First-principles data

Crystal  System  Functional  Zero-point correction to the activation barrier (from the adsorbed state) [eV]  Zero-point correction to the transition-state energy (relative to the separated reactants) [eV]  Zero-point correction to the adsorption energy before reaction [eV]  Zero-point correction to the reaction energy (from the separated reactants to the product) [eV]
(001)-oriented Si with an otherwise H-saturated 2×1 surface reconstruction  reaction SiH2Br2(g) → SiH2Br* + Br* (dissociative adsorption) at the two atoms of one dimer (bare Si and bare Si), 2.36 nm² surface cell  r²SCAN+rVV10  -0.01  0.00  0.01  0.02